First-principles data

Within r²SCAN, In4Ga2As3PSb2 (P1) is found to have an ω_max(Γ) of the simulation cell of 332.9 1/cm and a mixing energy relative to In2GaAs2Sb and In2GaP2Sb in the Cm structure of -1.251 meV/atom.
Within HSE, AlGaNAs (Pmc2_1) is found to have an ω_max(Γ) of the simulation cell of 562.0 1/cm.
ordered Cs0.5K0.5CuCdS2 (Cmm2) was studied in GGA-PBEsol, where its ω_max(Γ) of the simulation cell equals 403.6 1/cm.
ordered Al0.25In0.75 (P6_3/mmc) was studied in PET-MAD-S 1.6 (machine-learned potential), where its ω_max(Γ) of the simulation cell equals 147.2 1/cm.
Within MACE-MPA-0 (machine-learned potential), BaAgS2 (P4/mmm) is found to have an ω_max(Γ) of the simulation cell of 271.7 1/cm.
AgGaSTe (I2_12_12_1) was studied in HSE, where its ω_max(Γ) of the simulation cell equals 326.3 1/cm.
Within SevenNet-l3i5 (machine-learned potential), Cs2Rb4OTe2 (C2/m) is found to have an ω_max(Γ) of the simulation cell of 218.2 1/cm and a mixing energy relative to Cs6OTe2 and Rb6OTe2 in the P-3m1 structure of 2.173 meV/atom.
TiNi2Si2 (Fmmm) was studied in MACE-MPA-0 (machine-learned potential), where its ω_max(Γ) of the simulation cell equals 479.7 1/cm.
Within r²SCAN+D3(BJ), ordered ZnTe0.5S0.5 (P1) is found to have an ω_max(Γ) of the simulation cell of 334.1 1/cm and a mixing energy relative to ZnTe and ZnS in the R-3m structure of 20.72 meV/atom.
HgPb2I4 (C2/m) was studied in GGA-PBEsol, where its ω_max(Γ) of the simulation cell equals 115.3 1/cm.
ZnGa2S4 (C2/m) was studied in r²SCAN+rVV10, where its ω_max(Γ) of the simulation cell equals 469.6 1/cm.
Within r²SCAN, half-Heusler HfIrAs (F-43m) is found to have an ω_max(Γ) of the simulation cell of 215.1 1/cm.